First-principles data

| formula | symmetry | system | theory | remark | result | measured |
|---|---|---|---|---|---|---|
| GaZn₂O₂N | Cmc2₁, #36 | - | r2SCAN | - | lattice thermal conductivity along the most conductive direction at 300 K (BTE, r2SCAN) 39.97 W/m-K | - |
| SnCu₂Se₂S | Cc, #9 | temperature: 300, grain: 20 | r2SCAN | without scattering by electrons | lattice thermal conductivity along the most conductive direction at 300 K (BTE, r2SCAN) 3.95 W/m-K; isotopically pure average lattice thermal conductivity at 300 K (r2SCAN, BTE) 3.74 W/m-K; r2SCAN phonon thermal conductivity in the a direction at 300 K from Boltzmann transport theory 3.84 W/m-K; r2SCAN lattice thermal conductivity κL in the b direction at 300 K from the phonon Boltzmann equation 3.44 W/m-K; lattice thermal conductivity κL in the c direction at 300 K from the phonon BTE with the r2SCAN functional 3.82 W/m-K | - |
| SnZnAsP | I2₁2₁2₁, #24 | - | r2SCAN | - | lattice thermal conductivity along the most conductive direction at 300 K (BTE, r2SCAN) 25.03 W/m-K | - |
| InScTe₃ | Cmc2₁, #36 | - | r2SCAN+rVV10 | - | lattice thermal conductivity along the most conductive direction at 300 K (BTE, r2SCAN) 4.12 W/m-K | - |
| Mg2HgZnS4 | I-42m | - | r2SCAN+rVV10 | - | lattice thermal conductivity along the most conductive direction at 300 K (BTE, r2SCAN) 4.06 W/m-K | - |
| Ca2TeSe | R3m | - | r2SCAN+rVV10 | - | lattice thermal conductivity along the most conductive direction at 300 K (BTE, r2SCAN) 2.77 W/m-K | - |
| Na₆OTe₂ | P3̄m1, #164 | - | r2SCAN | - | lattice thermal conductivity along the most conductive direction at 300 K (BTE, r2SCAN) 1.18 W/m-K | - |
| Cd₃Te₂S | Cmc2₁, #36 | temperature: 300 | r2SCAN+rVV10 | - | lattice thermal conductivity along the most conductive direction at 300 K (BTE, r2SCAN) 3.08 W/m-K; isotopically pure average lattice thermal conductivity at 300 K (r2SCAN, BTE) 2.94 W/m-K; τ_4ph⁻¹/τ_tot⁻¹ for heat-carrying modes (r2SCAN-BTE, T = 300 K) 27.6 %; phonon MFP at 50% of cumulative κL at 300 K from the Boltzmann transport equation with r2SCAN 139.3 nm; r2SCAN phonon thermal conductivity in the a direction at 300 K from Boltzmann transport theory 2.85 W/m-K; r2SCAN lattice thermal conductivity κL in the b direction at 300 K from the phonon Boltzmann equation 2.81 W/m-K | - |
| Pt₂TlSe₃ | P3̄m1, #164 | - | r2SCAN+rVV10 | - | lattice thermal conductivity along the most conductive direction at 300 K (BTE, r2SCAN) 4.23 W/m-K | - |
| Mg₂SrP₂ | P3̄m1, #164 | - | r2SCAN+rVV10 | - | lattice thermal conductivity along the most conductive direction at 300 K (BTE, r2SCAN) 8.41 W/m-K | - |
| wurtzite-derived Mg₂PN₃ | - | - | r2SCAN | - | lattice thermal conductivity along the most conductive direction at 300 K (BTE, r2SCAN) 30.62 W/m-K | - |
| SbSiTe₃ | R3̄, #148 | - | r2SCAN+rVV10 | - | lattice thermal conductivity along the most conductive direction at 300 K (BTE, r2SCAN) 2.63 W/m-K | - |
| SnTiCa₂Si₂O₁₀ | P1̄, #2 | - | r2SCAN | - | lattice thermal conductivity along the most conductive direction at 300 K (BTE, r2SCAN) 3.33 W/m-K | - |
| SrP₃ | C2/m, #12 | - | r2SCAN | - | lattice thermal conductivity along the most conductive direction at 300 K (BTE, r2SCAN) 3.21 W/m-K | - |
| chromium dinitride (CrN₂) | P6₃/mmc, #194 | - | r2SCAN | - | lattice thermal conductivity along the most conductive direction at 300 K (BTE, r2SCAN) 203.99 W/m-K | - |
| ZrCa₆O₈ | Fm3̄m, #225 | - | r2SCAN | - | lattice thermal conductivity along the most conductive direction at 300 K (BTE, r2SCAN) 7.49 W/m-K | - |
| rutile zinc(II) fluoride | P4₂/mnm, #136 | - | r2SCAN | - | lattice thermal conductivity along the most conductive direction at 300 K (BTE, r2SCAN) 9.23 W/m-K | - |
| AlHg₂CuS₄ | I4̄, #82 | - | r2SCAN+rVV10 | - | lattice thermal conductivity along the most conductive direction at 300 K (BTE, r2SCAN) 0.76 W/m-K | - |
| CdSiP2 | I-42d | - | r2SCAN+rVV10 | - | lattice thermal conductivity along the most conductive direction at 300 K (BTE, r2SCAN) 13.20 W/m-K | - |
| zinc-blende cadmium(II) selenide | - | - | r2SCAN+rVV10 | - | lattice thermal conductivity along the most conductive direction at 300 K (BTE, r2SCAN) 7.09 W/m-K | - |
| ZnCd₂Se₂S | Imm2, #44 | temperature: 300 | r2SCAN+rVV10 | - | lattice thermal conductivity along the most conductive direction at 300 K (BTE, r2SCAN) 6.14 W/m-K; isotopically pure average lattice thermal conductivity at 300 K (r2SCAN, BTE) 5.83 W/m-K; τ_4ph⁻¹/τ_tot⁻¹ for heat-carrying modes (r2SCAN-BTE, T = 300 K) 25.0 %; phonon MFP at 50% of cumulative κL at 300 K from the Boltzmann transport equation with r2SCAN 155.2 nm; r2SCAN phonon thermal conductivity in the a direction at 300 K from Boltzmann transport theory 6.14 W/m-K; r2SCAN lattice thermal conductivity κL in the b direction at 300 K from the phonon Boltzmann equation 5.28 W/m-K | - |
| CdLaCsTe₃ | Cmcm, #63 | - | r2SCAN+rVV10 | - | lattice thermal conductivity along the most conductive direction at 300 K (BTE, r2SCAN) 1.35 W/m-K | - |
| SnZrO₄ | Cmmm, #65 | - | r2SCAN+rVV10 | - | lattice thermal conductivity along the most conductive direction at 300 K (BTE, r2SCAN) 40.00 W/m-K; increase in lattice thermal conductivity on isotopic purification at 300 K (dispersion-corrected r2SCAN) 2.91 % | - |
| GaBe₂CuSe₄ | I4̄2m, #121 | - | r2SCAN | - | lattice thermal conductivity along the most conductive direction at 300 K (BTE, r2SCAN) 17.82 W/m-K | - |
| AlLiK₂As₂ | Ibam, #72 | - | r2SCAN+rVV10 | - | lattice thermal conductivity along the most conductive direction at 300 K (BTE, r2SCAN) 5.13 W/m-K | - |
| In₂PbK₂O₆ | Cmcm, #63 | temperature: 300 | r2SCAN | - | lattice thermal conductivity along the most conductive direction at 300 K (BTE, r2SCAN) 6.30 W/m-K; isotopically pure average lattice thermal conductivity at 300 K (r2SCAN, BTE) 4.94 W/m-K; τ_4ph⁻¹/τ_tot⁻¹ for heat-carrying modes (r2SCAN-BTE, T = 300 K) 6.7 %; phonon MFP at 50% of cumulative κL at 300 K from the Boltzmann transport equation with r2SCAN 36.0 nm; r2SCAN phonon thermal conductivity in the a direction at 300 K from Boltzmann transport theory 6.23 W/m-K; r2SCAN lattice thermal conductivity κL in the b direction at 300 K from the phonon Boltzmann equation 6.30 W/m-K | - |
| AuLuO₂ | R3̄m, #166 | - | r2SCAN | - | lattice thermal conductivity along the most conductive direction at 300 K (BTE, r2SCAN) 8.86 W/m-K; lattice thermal conductivity enhancement on isotopic purification at 300 K (r2SCAN) 0.04 % | - |
| tin sesquiselenide (Sn₂Se₃) | Pnma, #62 | - | r2SCAN+rVV10 | - | lattice thermal conductivity along the most conductive direction at 300 K (BTE, r2SCAN) 2.93 W/m-K | - |
| Ti₂SrO₅ | C2, #5 | - | r2SCAN | - | lattice thermal conductivity along the most conductive direction at 300 K (BTE, r2SCAN) 2.55 W/m-K | - |
| Be₃ZnTe₄ | P4̄3m, #215 | - | r2SCAN | - | lattice thermal conductivity along the most conductive direction at 300 K (BTE, r2SCAN) 24.18 W/m-K; lattice thermal conductivity enhancement on isotopic purification at 300 K (r2SCAN) 12.8 % | - |
| sulvanite Cu3NbSe4 | P-43m | - | r2SCAN | - | lattice thermal conductivity along the most conductive direction at 300 K (BTE, r2SCAN) 5.63 W/m-K | - |
| half-Heusler titanium nickel stannide | - | temperature: 300, grain: 1 | r2SCAN+rVV10 | - | lattice thermal conductivity along the most conductive direction at 300 K (BTE, r2SCAN) 18.59 W/m-K; isotopically pure average lattice thermal conductivity at 300 K (r2SCAN, BTE) 19.69 W/m-K; τ_4ph⁻¹/τ_tot⁻¹ for heat-carrying modes (r2SCAN-BTE, T = 300 K) 3.0 %; phonon MFP at 50% of cumulative κL at 300 K from the Boltzmann transport equation with r2SCAN 106.3 nm; r2SCAN phonon thermal conductivity in the a direction at 300 K from Boltzmann transport theory 18.59 W/m-K; r2SCAN lattice thermal conductivity κL in the b direction at 300 K from the phonon Boltzmann equation 18.59 W/m-K | thermal conductivity 7 W/(m K) (half-Heusler, 298 K, cast, total) |